Simulation summary

[r²SCAN+rVV10] monoclinic Tl2BaThI8 (P2/m, monoclinic): mean Bader basin volume (Tl) = 34.1 Å³, mean Bader basin volume (Ba) = 30.3 Å³, mean Bader basin volume (Th) = 23.1 Å³, mean Bader basin volume (I) = 55.7 Å³
[r²SCAN] monoclinic CsUP3O11 (P2_1/c, monoclinic): mean Bader basin volume (Cs) = 37.1 Å³, mean Bader basin volume (U) = 14.4 Å³, mean Bader basin volume (P) = 2.9 Å³, mean Bader basin volume (O) = 16.8 Å³
[r²SCAN] RbLi2(OH)3 (P21/m): mean Bader basin volume (Rb) = 23.7 Å³, mean Bader basin volume (Li) = 3.0 Å³, mean Bader basin volume (O) = 18.0 Å³, mean Bader basin volume (H) = 2.4 Å³
[r²SCAN+rVV10] tetragonal Ba2Sc2Bi2S (I4/mmm, tetragonal): mean Bader basin volume (Ba) = 32.2 Å³, mean Bader basin volume (Sc) = 13.0 Å³, mean Bader basin volume (Bi) = 51.4 Å³, mean Bader basin volume (S) = 25.3 Å³
[r²SCAN] Ag4GeP10 (R3m): mean Bader basin volume (Ag) = 20.3 Å³, mean Bader basin volume (Ge) = 19.5 Å³, mean Bader basin volume (P) = 19.5 Å³
[r²SCAN] tetragonal CoAuSn4 (P4/mmm, tetragonal): mean Bader basin volume (Co) = 15.4 Å³, mean Bader basin volume (Au) = 25.0 Å³, mean Bader basin volume (Sn) = 23.3 Å³
[r²SCAN+U] orthorhombic Li2MnBr4 (Cmmm, orthorhombic): mean Bader basin volume (Li) = 4.0 Å³, mean Bader basin volume (Mn) = 12.2 Å³, mean Bader basin volume (Br) = 36.7 Å³
[r²SCAN+rVV10] monoclinic ReI3 (rhenium(III) iodide) (P2_1/m, monoclinic): mean Bader basin volume (Re) = 16.7 Å³, mean Bader basin volume (I) = 42.4 Å³
[r²SCAN+rVV10] orthorhombic BaPdSb3 (Cmcm, orthorhombic): mean Bader basin volume (Ba) = 27.6 Å³, mean Bader basin volume (Pd) = 22.9 Å³, mean Bader basin volume (Sb) = 29.9 Å³
[r²SCAN] monoclinic Zr5S8 (C2/m, monoclinic): mean Bader basin volume (Zr) = 13.1 Å³, mean Bader basin volume (S) = 27.0 Å³
[r²SCAN+rVV10] Y8NTe4Se3 (R-3m): mean Bader basin volume (Y) = 16.5 Å³, mean Bader basin volume (N) = 19.5 Å³, mean Bader basin volume (Te) = 39.3 Å³, mean Bader basin volume (Se) = 30.9 Å³
[r²SCAN] CaAl3Si (I4mm): mean Bader basin volume (Ca) = 14.7 Å³, mean Bader basin volume (Al) = 17.0 Å³, mean Bader basin volume (Si) = 34.4 Å³
[r²SCAN] tetragonal CaLa2Sc2In5 (P4/mbm, tetragonal): mean Bader basin volume (Ca) = 15.2 Å³, mean Bader basin volume (La) = 27.9 Å³, mean Bader basin volume (Sc) = 14.1 Å³, mean Bader basin volume (In) = 34.3 Å³
[r²SCAN] tetragonal Ti2RhAl (I4/mmm, tetragonal): mean Bader basin volume (Ti) = 13.3 Å³, mean Bader basin volume (Rh) = 22.3 Å³, mean Bader basin volume (Al) = 12.3 Å³
[r²SCAN] orthorhombic Yb5Si4 (Pnma, orthorhombic): mean Bader basin volume (Yb) = 17.5 Å³, mean Bader basin volume (Si) = 30.5 Å³
[r²SCAN] orthorhombic EuSeO3 (Pnma, orthorhombic): mean Bader basin volume (Eu) = 18.0 Å³, mean Bader basin volume (Se) = 13.4 Å³, mean Bader basin volume (O) = 14.3 Å³
[r²SCAN] LiYCl4 (I41/a): mean Bader basin volume (Li) = 3.7 Å³, mean Bader basin volume (Y) = 14.0 Å³, mean Bader basin volume (Cl) = 29.4 Å³
[r²SCAN+rVV10] Tl2Pb(SeO4)2 (R-3m): mean Bader basin volume (Tl) = 25.4 Å³, mean Bader basin volume (Pb) = 21.1 Å³, mean Bader basin volume (Se) = 8.2 Å³, mean Bader basin volume (O) = 14.9 Å³
[r²SCAN] TlBC4N4 (I41/a): mean Bader basin volume (Tl) = 31.3 Å³, mean Bader basin volume (B) = 1.9 Å³, mean Bader basin volume (C) = 11.5 Å³, mean Bader basin volume (N) = 21.5 Å³
[r²SCAN] tetragonal V2CrRh9 (P4/mmm, tetragonal): mean Bader basin volume (V) = 9.1 Å³, mean Bader basin volume (Cr) = 9.7 Å³, mean Bader basin volume (Rh) = 14.9 Å³
[r²SCAN] orthorhombic ordered SrSn0.5Ge1.5 (Pnma, orthorhombic): mean Bader basin volume (Sr) = 20.5 Å³, mean Bader basin volume (Sn) = 28.2 Å³, mean Bader basin volume (Ge) = 31.5 Å³
[r²SCAN] monoclinic Zr3FeIr2Ga2Al (Cm, monoclinic): mean Bader basin volume (Zr) = 13.4 Å³, mean Bader basin volume (Fe) = 17.6 Å³, mean Bader basin volume (Ir) = 25.0 Å³, mean Bader basin volume (Ga) = 16.6 Å³, mean Bader basin volume (Al) = 10.2 Å³
[r²SCAN+U] triclinic Fe2P2O7 (iron(II) pyrophosphate) (P-1, triclinic): mean Bader basin volume (Fe) = 10.5 Å³, mean Bader basin volume (P) = 2.7 Å³, mean Bader basin volume (O) = 13.8 Å³
[r²SCAN+U] monoclinic Ac2FeRhO6 (P2_1/c, monoclinic): mean Bader basin volume (Fe) = 7.2 Å³, mean Bader basin volume (Rh) = 11.3 Å³, mean Bader basin volume (Ac) = 19.9 Å³, mean Bader basin volume (O) = 11.7 Å³